DFT results

Formula	Space group	System	Method	Cell volume per atom [Å^3/atom]
monoclinic Mn-Ni compound MnNi$_2$	C2/m	under uniaxial strain of +1.5% in the [010] direction	DFT-PBEsol	11
trigonal LaMnSbO$_6$	P312	-	PET-OMat-S (machine-learned potential)	14